{"compound": "a free-standing (111) film of 8 cation layers cut from polar orthorhombic (Pca21) HfO2", "system": "polar axis c, with 4 H2O taken up on each face per 45 Å² cell", "method": "r2SCAN+rVV10", "remark": "not checked against measurements", "mean cation–anion bond length in cation layer 1 (numbered from the positively polarized face) [Å]": 2.117, "mean cation–anion bond length in cation layer 2 (numbered from the positively polarized face) [Å]": 2.122, "mean cation–anion bond length in cation layer 3 (numbered from the positively polarized face) [Å]": 2.122, "mean cation–anion bond length in cation layer 4 (numbered from the positively polarized face) [Å]": 2.122, "mean cation–anion bond length in cation layer 5 (numbered from the positively polarized face) [Å]": 2.122, "mean cation–anion bond length in cation layer 6 (numbered from the positively polarized face) [Å]": 2.122}